crystal & case & functional & remark & result \\
\hline
cubic Y2O3 & substitutional As impurity at the Y site, 8a site, 6-fold coordinated by O, average neighbour distance 2.28 Å, with elemental reservoirs & hybrid DFT (HSE06) & a hybrid suits this metal reservoir poorly; not checked against measurements & formation energy with the Fermi level at midgap 7.51 eV; preferred defect charge q with the electron chemical potential at mid-gap 0.00 e; defect formation energy of the +2 charge state for E_F at the valence band edge 2.60 eV; defect formation energy of the 0 charge state for E_F at the valence band edge 7.51 eV; defect formation energy of the -2 charge state for E_F at the valence band edge 16.39 eV \\
dissociation of adsorbed OC(O)C(O)O into adsorbed OC(O)CO and O on Cu(111) & - & harmonic transition-state theory on RPBE//rev-vdW-DF2 & - & log10(k_f/s⁻¹) at 200 °C -0.9; log10(k_f/s⁻¹) at 300 °C 1.5; log10(k_f/s⁻¹) at 400 °C 3.1; base-10 logarithm of the per-site reverse rate constant in s⁻¹ at 300 °C and unit coverages 9.3 \\